DFT results

compound  symmetry  method  linear pressure coefficient of Eg [meV/GPa]  calculated band gap volume deformation potential [eV]  calculated V(∂Eg^dir/∂V) [eV]  bulk modulus [GPa]
K2PtH4  P42/mnm  r2SCAN meta-GGA  72.4  -1.30  -1.30  17.9
Sb4P6Se18  P21/c, monoclinic  r²SCAN+rVV10  -91.0  1.95  2.25  21.4